Calculations on TiIr4Ge3 (I4/mmm) with DFT-PBEsol (remark: without LO-TO splitting) yield a top optical phonon of 249 cm-1. Calculations on COSe (R3m) (+4.5% biaxial strain in the (10-10) plane) with HSE06+D3 (remark: without LO-TO splitting) yield a top optical phonon of 2067 cm-1. With DFT (LDA), we obtain for U2OsC2 (I4/mmm) (remark: without LO-TO splitting) a top optical phonon of 647 cm-1. Calculations on NaCa₂BiO₅ (Immm) with DFT-PBEsol (remark: without LO-TO splitting) yield a top optical phonon of 685 cm-1.